DFT results

Crystal	Space group	System	Method	Remark	Result
MgRu2P	Cmcm	-	MACE-MPA-0 (machine-learned potential)	-	GH 69.96 GPa; polycrystalline Young's modulus (Hill) 179.7 GPa; ν_VRH 0.284; vL (polycrystal) 5.584 km/s; transverse sound velocity vt of the polycrystalline aggregate 3.066 km/s; elastic Debye temperature θD 418.6 K
Al3ZnNb2	#166	-	MACE-MPA-0 (machine-learned potential)	-	GH 85.82 GPa; polycrystalline Young's modulus (Hill) 217.7 GPa; elastic constant C11 277.4 GPa; elastic constant C12 90.47 GPa; elastic constant C13 101.2 GPa; elastic constant C33 267.6 GPa
Ag2Ba	#74	on the lattice of BaZn2	MACE-MPA-0 (machine-learned potential)	-	GH 17.72 GPa; polycrystalline Young's modulus (Hill) 47.06 GPa; ν_VRH 0.328; vL (polycrystal) 3.079 km/s; transverse sound velocity vt of the polycrystalline aggregate 1.556 km/s; elastic Debye temperature θD 173.8 K
NiPdCo2Fe6	#99	-	EAM (force field)	doubtful: it relaxed to a cell whose proportions differ from the given one's by over 8%	GH 60.85 GPa; polycrystalline Young's modulus (Hill) 163.1 GPa; elastic constant C11 208.5 GPa; elastic constant C12 152.4 GPa; elastic constant C13 154.7 GPa; elastic constant C33 188.2 GPa
AuLa2LiO2S2	#115	-	MACE-MPA-0+D3(BJ) (machine-learned potential)	-	GH 39.44 GPa; polycrystalline Young's modulus (Hill) 102.2 GPa; elastic constant C11 164.5 GPa; elastic constant C12 56.05 GPa; elastic constant C13 54.28 GPa; elastic constant C33 109.1 GPa
AgUSb2	#129	-	PET-OMat-S (machine-learned potential)	-	GH 36.82 GPa; polycrystalline Young's modulus (Hill) 93.88 GPa; elastic constant C11 112.7 GPa; elastic constant C12 66.04 GPa; elastic constant C13 48.19 GPa; elastic constant C33 87.23 GPa
Mn3V3Ge2	#25	-	MACE-MPA-0 (machine-learned potential)	-	GH 67.20 GPa; polycrystalline Young's modulus (Hill) 171.1 GPa; ν_VRH 0.273; vL (polycrystal) 5.337 km/s; transverse sound velocity vt of the polycrystalline aggregate 2.981 km/s; elastic Debye temperature θD 423.4 K
AlGa2InP4	#111	-	DFT-PBEsol	-	GH 44.32 GPa; polycrystalline Young's modulus (Hill) 112.3 GPa; elastic constant C11 119.1 GPa; elastic constant C12 59.53 GPa; elastic constant C13 59.98 GPa
SrNa2O2	#164	-	MACE-MPA-0 (machine-learned potential)	-	GH 41.31 GPa; polycrystalline Young's modulus (Hill) 102.3 GPa; elastic constant C11 121.7 GPa; elastic constant C12 38.70 GPa; elastic constant C13 40.07 GPa; elastic constant C33 105.7 GPa
ZrMgSi2O7	#5	-	MACE-MPA-0 (machine-learned potential)	-	GH 62.42 GPa; polycrystalline Young's modulus (Hill) 160.5 GPa; ν_VRH 0.285; vL (polycrystal) 7.613 km/s; transverse sound velocity vt of the polycrystalline aggregate 4.172 km/s; elastic Debye temperature θD 605.9 K
TlSrO6I	#149	-	DFT-HSE06	-	GH 36.72 GPa; polycrystalline Young's modulus (Hill) 96.28 GPa; elastic constant C11 184.1 GPa; elastic constant C12 105.5 GPa; elastic constant C13 45.26 GPa; elastic constant C33 88.43 GPa
RuCo2Pt5Ni2	P2/m	-	DFT-r2SCAN	doubtful	GH 107.7 GPa; polycrystalline Young's modulus (Hill) 280.8 GPa; ν_VRH 0.304; vL (polycrystal) 4.875 km/s; transverse sound velocity vt of the polycrystalline aggregate 2.586 km/s; elastic Debye temperature θD 361.1 K